Calculated properties

PET-MAD-S 1.6 (machine-learned potential) run on MgHgZn6S8 (space group P3m1) finished: volume = 20.7 Å³/atom
MACE-MPA-0 (machine-learned potential) run on Mg₂TiGeO₆ (space group No. 146), uniaxially strained by -1.6% along [0001] finished: energy relative to the unstrained cell = 1.942 meV/atom, uniaxial stress, positive in tension = -3.790 GPa
PBE+D3(BJ) run on Bi₂S₃, free-standing 2D crystal, keeping the Bi₂Se₃ lattice finished: electron affinity = 5.64 eV
PET-OMat-S (machine-learned potential) run on FeCoMnNi (space group No. 47) finished: volume = 10.8 Å³/atom
GGA-PBEsol run on PbZr₃O₄F₆ (space group No. 225) finished: lattice constant a = 10.90 Å, density = 6.760 g/cm³, mean distance to the nearest neighbour = 2.179 Å, shortest distance from O to its first shell of neighbours = 2.136 Å, longest distance from O to its first shell of neighbours = 2.136 Å
MACE-MPA-0 (machine-learned potential) run on ordered Sn₀.₅Si₀.₅O₂ (space group No. 3), +0.8% biaxial strain parallel to (100) finished: energy relative to the unstrained cell = 0.362 meV/atom, mean in-plane stress, positive in tension = 0.498 GPa
PBE0@PBE run on 4H-SiC (space group P63mc), +2.4% uniaxial strain along [1-100] finished: computed smallest direct gap = 4.964 eV; vs expt.: unstrained SiC (3C, F-43m): smallest direct gap = 6.0 eV (298 K)
LDA run on ordered MoSe₁.₂₅Te₀.₇₅ (space group No. 6) (remark: doubtful: it includes the strain energy of another functional's geometry) finished: energy of formation = -0.55 eV/atom
HSE06@PBE run on InGa3Al2N6 (space group P3m1), +2.4% biaxial strain in the (0001) plane finished: computed band gap = 2.01 eV
LDA run on NaBa₃BiO₆ (space group No. 167) finished: volume = 16.7 Å³/atom
r²SCAN run on LiTaO3 (space group R-3c) (remark: doubtful: it includes the strain energy of another functional's geometry) finished: energy of formation = -2.97 eV/atom; vs expt.: LiTaO3 (hexagonal, R3c): formation enthalpy = -1419.2 kJ/mol, or -2.9418 eV/atom (298 K)
GGA-PBEsol run on W₆Mo (space group No. 69), +1% biaxial strain parallel to (010) finished: longest distance from W to its first shell of neighbours = 2.763 Å, strain normal to the (010) plane = -0.859 %
r²SCAN run on CuAlTi2O6 (space group R3), -1% uniaxial strain along [1-100] finished: volume = 9.7 Å³/atom
CHGNet 0.3.0 (machine-learned potential) run on M'-type DyTaO₄, uniaxially strained by -2% along [010] (remark: not the ground state) finished: energy relative to the unstrained cell = 1.715 meV/atom, uniaxial stress, positive in tension = -1.975 GPa
LDA run on Ge₂SbInO₅ (space group No. 156) finished: computed band gap = 0.00 eV
GGA-PBE run on VCrMo₂N₄ (space group No. 164), -3.6% biaxial strain parallel to (0001) (remark: doubtful) finished: lattice constant a = 2.704 Å, lattice constant c = 11.09 Å, density = 8.294 g/cm³, mean distance to the nearest neighbour = 2.057 Å, shortest distance from N to its first shell of neighbours = 2.016 Å, longest distance from N to its first shell of neighbours = 2.156 Å